Simulation summary

At the r2SCAN meta-GGA level, an O atom (bonded to 1 In, 1 Ga and 1 Zn; 3.65 Å from the defect) at an O vacancy holding one H (charge -1; as H on metal; the missing O was bonded to 2 Ga and 1 Zn; nearest metals Ga at 1.4 Å, Zn at 1.9 Å, Ga at 2.3 Å, Ga at 3.0 Å and Zn at 3.4 Å) in amorphous InGaZnO4 (remark: such values missed their lab check; a learned potential made the glass; it may ionize in a larger cell; metals trap two of the electrons, and in HSE06 such forms are almost never as stable as charge +1) shows an oxygen-17 quadrupolar coupling C_Q of 4.94 MHz and an EFG asymmetry parameter η of 0.83.
According to r2SCAN meta-GGA, an O atom (bonded to 4 In; 3.77 Å from the defect) (the higher in coupling of 2 such) at an O vacancy with one H 3.3 Å away (charge -1; as H on metal; the missing O was bonded to 2 Ga and 1 Zn; the metals nearest to the vacant site are Ga at 1.6 Å, In at 2.0 Å, Ga at 2.2 Å, Zn at 3.3 Å and In at 3.7 Å) in amorphous In-Ga-Zn oxide (In:Ga:Zn = 10:1:1) (remark: such values missed their lab check; a learned potential made the glass; it may ionize in a larger cell; metals trap two of the electrons, and in HSE06 such forms are almost never as stable as charge +1; includes a lasting rearrangement of the glass) has an oxygen-17 quadrupolar coupling C_Q of 2.19 MHz and an EFG asymmetry parameter η of 0.20.